[r²SCAN+rVV10] NiCl2, sheet: CBM depth below vacuum = 4.92 eV
[DFT-r2SCAN] CsLuTi2O6 (#38), at 3 GPa: calculated Eg^dir = 3.292 eV
[HSE06@PBE] ordered RbTa0.5Nb0.5O3 (#25), at 20 GPa: calculated Eg^dir = 3.762 eV
[GW (G0W0@LDA)] portlandite CaH2O2, biaxially strained by +0.75% in the (0001) plane: calculated Eg^dir = 6.899 eV
[DFT-PBEsol] PdNiGeSi (Pm): unit-cell edge length a = 5.471 Å, unit-cell edge length b = 3.437 Å, lattice parameter c = 5.914 Å, volumetric mass density = 7.939 g/cm³, mean nearest-neighbour distance = 2.369 Å, conventional-cell β = 90.29 degrees
[DFT-PBEsol] tetragonal PbTiO3 (P4mm), +2% biaxial strain in the (001) plane: calculated Eg^dir = 1.818 eV
[DFT-r2SCAN] BaMnPBi (#139): calculated Eg = 0.00 eV
[DFT (LDA)] 8H-ZnS (P63mc), at 8 GPa: average electron effective mass = 0.19 m_0 [experimental value: ZnS (phase not stated) at ambient pressure: electron mass = 0.28 m_e (at Γ)]
[DFT-PBEsol] ordered Zn0.5Hg0.5Se0.5Te0.5 (#156): incompressibility = 51 GPa
[DFT-r2SCAN] W2TeO9 (#74), Imma ordered phase, 44% dissimilar pairs (remark: doubtful: it includes the strain energy of another functional's geometry): ΔHf = -1.81 eV per atom
[DFT-PBEsol] La2AuPb3Si3 (#38), at 1 GPa: mean atomic volume = 25.2 A^3/atom
[DFT-PBE] ordered Ga0.2Al0.8P0.2As0.8 (#160), +2% equibiaxial strain in (0001), other strain components zero: mean nearest-neighbour distance = 2.477 Å, shortest center-to-vertex distance in the As coordination polyhedron = 2.494 Å, distance from arsenic to the furthest atom in its first coordination sphere = 2.512 Å
[DFT-PBEsol] HfSnS4 (#115): ΔHf = -0.81 eV per atom
[SCAN] KLaZr2O6 (#123) (remark: doubtful): hole conductivity effective mass (directional harmonic mean) = 1.630 m_0
[SevenNet-l3i5 (machine-learned potential)] MnTa2Fe (#123): C44 = 27.98 GPa, Hill-averaged Poisson ratio = 0.430, polycrystalline longitudinal sound velocity = 4.358 km s⁻¹, speed of sound (shear waves, polycrystal) = 1.530 km s⁻¹, Debye temperature from elastic constants = 214.5 K
[r²SCAN+rVV10] ordered Si2.5Ge0.5C2 (#160) (remark: doubtful: the cells may differ in a second way, such as a distortion that only some of them made, so their differences needn't come from the stated change): mean atomic volume = 12.8 A^3/atom